First-principles data

Compound & Symmetry & Method & Bulk modulus [GPa] \\
\hline
YUO$_4$ & R$\bar{3}$m & r2SCAN & 197 \\
BiSc$_2$SbO$_8$ & P2/c & r²SCAN+rVV10 & 168 \\
TiVC$_2$ & P4/nmm & r2SCAN & 288 \\
cubic rubidium niobate & - & PBEsol & 188 \\
Mg$_2$RhTe$_3$ & P6$_3$/mmc & r2SCAN & 64 \\
Mg$_{32}$OTe$_{31}$ & P$\bar{4}$3m & r²SCAN+rVV10 & 40 \\
Rb$_3$BiO & Cm & r²SCAN+rVV10 & 14 \\
ordered Ga$_{0.5}$Al$_{0.5}$Ge$_{0.75}$Si$_{0.25}$Se & R3m & r²SCAN+rVV10 & 38 \\
MnTi3O6 & I41/amd & r2SCAN & 146 \\
CuIrO2 & R-3m & r2SCAN & 197 \\
disodium disilicate & Pbcm & r2SCAN & 59 \\
InSb$_2$Se$_3$S$_3$ & Cm & r²SCAN+rVV10 & 32 \\
Cs$_2$Cd$_6$S$_7$ & P$\bar{4}$2$_1$m & r²SCAN+rVV10 & 41 \\
V$_2$WCr$_2$As$_4$ & C2/m & PBEsol & 148 \\
Ca7Al4Ge6 & Cmmm & r2SCAN & 53 \\
Ca3Sn2O7 & Amm2 & r2SCAN & 139 \\